DFT results

Task: estimate the r²SCAN result for an O atom (bonded to 2 In, 1 Ga and 1 Zn; 3.69 Å from the defect) at interstitial H (charge -1; as a hydroxyl; nearest metals Zn at 2.6 Å, In at 2.6 Å, In at 2.9 Å, In at 2.9 Å and In at 3.0 Å) in In-Ga-Zn oxide (amorphous, 2:1:2 metal atomic ratio) (remark: such values missed their lab check; a learned potential made the glass; it may ionize in a larger cell; metals trap two of the electrons, and in HSE06 such forms are almost never as stable as charge +1).
Answer: C_Q(¹⁷O) 1.20 MHz and quadrupolar asymmetry parameter ηQ 0.41

Task: estimate the LAK on r2SCAN geometries result for an O atom (bonded to 2 Ga and 1 Zn at 1.85 to 1.86 Å) in In-Ga-Zn oxide (amorphous, 4:1:1 metal atomic ratio) (sample 7, generated by quenching, no defect introduced) (remark: such values missed their lab check; a learned potential made the glass).
Answer: C_Q(¹⁷O) 4.51 MHz

Task: estimate the HSE06 on r2SCAN geometries result for an O atom (bonded to 1 In and 3 Zn; 3.43 Å from the defect) at an O vacancy holding one H (charge +1; as H on metal; the missing O was bonded to 3 In and 1 Zn; nearest metals In at 2.1 Å, Zn at 2.4 Å, In at 2.6 Å, In at 2.7 Å and In at 3.0 Å) in amorphous In-Zn oxide (In:Zn = 2:1) (remark: such values missed their lab check; a learned potential made the glass; includes a lasting rearrangement of the glass).
Answer: C_Q(¹⁷O) 2.03 MHz

Task: estimate the r²SCAN result for an O atom (bonded to 2 Ga and 1 Zn; 2.79 Å from the defect) at an O vacancy (charge +2; the missing O was bonded to 2 Ga and 1 Zn; nearest metals Ga at 1.9 Å, Zn at 2.6 Å, Ga at 2.6 Å, Ga at 3.3 Å and Zn at 3.4 Å) in In-Ga-Zn oxide (amorphous, 1:3:2 metal atomic ratio) (remark: such values missed their lab check; a learned potential made the glass).
Answer: C_Q(¹⁷O) 5.23 MHz and quadrupolar asymmetry parameter ηQ 0.28

Q: What does LAK on r2SCAN geometries give for an O atom (bonded to 3 Ga; 2.65 Å from the defect) at interstitial H (charge -1; as H on metal; nearest metals Ga at 1.6 Å, Ga at 2.0 Å, Ga at 2.5 Å, Ga at 3.1 Å and Zn at 3.4 Å) in amorphous Ga-Zn mixed oxide with a molar Ga-to-Zn ratio of 2:1 (remark: such values missed their lab check; a learned potential made the glass; usually not the lowest form at this charge)?
A: The C_Q(¹⁷O) is 5.47 MHz.

Task: estimate the r²SCAN result for an O atom (bonded to 3 In and 1 Ga; 2.61 Å from the defect) at interstitial H (charge +1; as a hydroxyl; nearest metals In at 2.5 Å, In at 2.6 Å, In at 2.7 Å, In at 2.7 Å and Ga at 3.2 Å) in amorphous In-Ga mixed oxide with a molar In-to-Ga ratio of 2:1 (remark: such values missed their lab check; a learned potential made the glass; the sign means little, as η is near 1).
Answer: C_Q(¹⁷O) -1.67 MHz and quadrupolar asymmetry parameter ηQ 0.93

Q: What does LAK on r2SCAN geometries give for an O atom (bonded to 3 In at 2.12 to 2.20 Å) in In-Ga-Zn oxide (amorphous, 2:1:1 metal atomic ratio) (sample 8, generated by quenching, no defect introduced) (remark: such values missed their lab check; a learned potential made the glass)?
A: The C_Q(¹⁷O) is 4.49 MHz.

Q: What does LAK on r2SCAN geometries give for an O atom (bonded to 1 In and 3 Zn; 3.89 Å from the defect) at an O vacancy holding one H (charge -1; as H on metal; the missing O was bonded to 4 In; nearest metals In at 1.5 Å, In at 2.1 Å, In at 2.2 Å, In at 2.5 Å and Zn at 3.7 Å) in In-Ga-Zn oxide (amorphous, 5:1:6 metal atomic ratio) (remark: such values missed their lab check; a learned potential made the glass; it may ionize in a larger cell; metals trap two of the electrons, and in HSE06 such forms are almost never as stable as charge +1)?
A: The C_Q(¹⁷O) is -1.84 MHz.